Formula & Case & Method & Remark & Result \\
\hline
amorphous indium gallium zinc oxide with an atomic ratio of In:Ga:Zn = 5:1:6 & O atom (bonded to 2 In and 1 Zn; 2.52 Å from the defect) at an O vacancy (charge 0; the missing O was bonded to 3 In; nearest metals In at 1.3 Å, In at 2.2 Å, In at 3.0 Å, Zn at 3.3 Å and In at 3.3 Å) & DFT (r2SCAN) & such values missed their lab check; a learned potential made the glass; includes a lasting rearrangement of the glass & ¹⁷O quadrupolar coupling constant C_Q 5.07 MHz; η (EFG) 0.83 \\
amorphous In-Ga-Zn oxide (In:Ga:Zn = 5:1:3) & O atom (bonded to 4 Zn; 3.06 Å from the defect) at an O vacancy (charge 0; the missing O was bonded to 2 In and 2 Zn; nearest metals Zn at 1.7 Å, Zn at 1.8 Å, In at 2.4 Å, In at 2.7 Å and Zn at 2.7 Å) & LAK on r2SCAN geometries & such values missed their lab check; a learned potential made the glass & ¹⁷O quadrupolar coupling constant C_Q 2.45 MHz \\
low-density a-InGaZnO4 (ρ = 5.24 g/cm³) & O atom (bonded to 1 Ga and 2 Zn; to 2 Ga and 2 Zn without the defect; 1.71 Å from the defect) at an O vacancy (charge 0; the missing O was bonded to 1 Ga and 2 Zn; nearest metals Ga at 1.6 Å, Zn at 1.7 Å, Zn at 2.1 Å, Zn at 2.9 Å and Ga at 3.0 Å) & DFT (r2SCAN) & such values missed their lab check; a learned potential made the glass; includes a lasting rearrangement of the glass; the sign means little, as η is near 1 & ¹⁷O quadrupolar coupling constant C_Q -4.17 MHz; η (EFG) 0.90 \\
amorphous InZnO_x (In/Zn = 1/3) & O atom (bonded to 2 In and 2 Zn at 2.07 to 2.15 Å), defect-free, quenched sample 2 & LAK on r2SCAN geometries & such values missed their lab check; a learned potential made the glass & ¹⁷O quadrupolar coupling constant C_Q 3.41 MHz \\
amorphous indium gallium zinc oxide with an atomic ratio of In:Ga:Zn = 1:2:1 & O atom (bonded to 2 Ga and 1 Zn at 1.84 to 1.98 Å), defect-free, quenched sample 4 & DFT (r2SCAN) & such values missed their lab check; a learned potential made the glass & ¹⁷O quadrupolar coupling constant C_Q 5.31 MHz; η (EFG) 0.31 \\
amorphous indium gallium zinc oxide with an atomic ratio of In:Ga:Zn = 1:3:6 & O atom (bonded to 1 In, 1 Ga and 2 Zn; to 1 In, 1 Ga and 1 Zn without the defect; 2.71 Å from the defect) at an O vacancy holding one H (charge -1; as H on metal; the missing O was bonded to 1 In, 1 Ga and 2 Zn; nearest metals Ga at 1.9 Å, Zn at 2.0 Å, Zn at 2.3 Å, In at 2.9 Å and Zn at 3.5 Å) & LAK on r2SCAN geometries & such values missed their lab check; a learned potential made the glass; it may ionize in a larger cell; metals trap two of the electrons, and in HSE06 such forms are almost never as stable as charge +1 & ¹⁷O quadrupolar coupling constant C_Q 4.13 MHz \\
amorphous InZnO_x (In/Zn = 1/1) & O atom (bonded to 3 In and 1 Zn; 3.72 Å from the defect) at interstitial H (charge +1; as a hydroxyl; nearest metals Zn at 2.5 Å, In at 2.6 Å, In at 2.6 Å, Zn at 2.6 Å and Zn at 2.9 Å) & LAK on r2SCAN geometries & such values missed their lab check; a learned potential made the glass; includes a lasting rearrangement of the glass & ¹⁷O quadrupolar coupling constant C_Q 2.03 MHz \\
amorphous InZnO_x (In/Zn = 1/5) & O atom (bonded to 5 Zn; 2.62 Å from the defect) at interstitial H (charge -1; as H on metal; nearest metals Zn at 1.6 Å, In at 2.1 Å, Zn at 2.6 Å, Zn at 3.2 Å and Zn at 3.2 Å) & HSE06 on r2SCAN geometries & such values missed their lab check; a learned potential made the glass; usually not the lowest form at this charge & ¹⁷O quadrupolar coupling constant C_Q 2.55 MHz \\
amorphous indium gallium zinc oxide with an atomic ratio of In:Ga:Zn = 10:1:1 & O atom (bonded to 4 In; 3.05 Å from the defect) at an O vacancy (charge +2; the missing O was bonded to 3 In; nearest metals In at 2.3 Å, In at 2.3 Å, In at 2.5 Å, In at 3.1 Å and In at 3.2 Å) & DFT (r2SCAN) & such values missed their lab check; a learned potential made the glass & ¹⁷O quadrupolar coupling constant C_Q 3.24 MHz; η (EFG) 0.88 \\
amorphous InGaO_x (In/Ga = 1/5) & O atom (bonded to 2 In and 2 Ga; 3.09 Å from the defect) at an O vacancy holding one H (charge -1; as H on metal; the missing O was bonded to 1 In and 3 Ga; nearest metals Ga at 1.5 Å, Ga at 2.1 Å, Ga at 2.1 Å, In at 2.3 Å and In at 3.5 Å) & HSE06 on r2SCAN geometries & such values missed their lab check; a learned potential made the glass; metals trap two of the electrons, and in HSE06 such forms are almost never as stable as charge +1 & ¹⁷O quadrupolar coupling constant C_Q 3.24 MHz \\
amorphous indium gallium zinc oxide with an atomic ratio of In:Ga:Zn = 2:1:3 & O atom (bonded to 1 In, 1 Ga and 1 Zn; 3.79 Å from the defect) at interstitial H (charge -1; as H on metal; nearest metals Ga at 1.6 Å, Ga at 2.0 Å, Zn at 2.6 Å, Zn at 3.1 Å and In at 3.3 Å) & LAK on r2SCAN geometries & such values missed their lab check; a learned potential made the glass; usually not the lowest form at this charge & ¹⁷O quadrupolar coupling constant C_Q 4.50 MHz \\
amorphous InGaO_x (In/Ga = 1/1) & O atom (bonded to 1 In and 2 Ga at 1.86 to 2.11 Å), defect-free, quenched sample 4 & LAK on r2SCAN geometries & such values missed their lab check; a learned potential made the glass & ¹⁷O quadrupolar coupling constant C_Q 5.01 MHz \\
amorphous GaZnO_x (Ga/Zn = 2/1) & O atom (bonded to 1 Ga and 2 Zn at 1.82 to 1.93 Å), defect-free, quenched sample 1 & HSE06 on r2SCAN geometries & such values missed their lab check; a learned potential made the glass & ¹⁷O quadrupolar coupling constant C_Q 4.96 MHz \\
In2O3 in the amorphous state & O atom (bonded to 4 In at 2.18 to 2.31 Å) (the lower in coupling of 2 such), defect-free, quenched sample 4 & LAK on r2SCAN geometries & such values missed their lab check; a learned potential made the glass & ¹⁷O quadrupolar coupling constant C_Q -1.58 MHz \\
amorphous InGaO_x (In/Ga = 1/2) & O atom (bonded to 2 In and 2 Ga at 2.07 to 2.14 Å), defect-free, quenched sample 1 & HSE06 on r2SCAN geometries & such values missed their lab check; a learned potential made the glass; the sign means little, as η is near 1 & ¹⁷O quadrupolar coupling constant C_Q -1.89 MHz \\
amorphous In-Ga-Zn oxide (In:Ga:Zn = 4:2:3) & O atom (bonded to 2 In and 1 Ga at 1.84 to 2.18 Å), defect-free, quenched sample 5 & DFT (r2SCAN) & such values missed their lab check; a learned potential made the glass & ¹⁷O quadrupolar coupling constant C_Q 5.74 MHz; η (EFG) 0.07 \\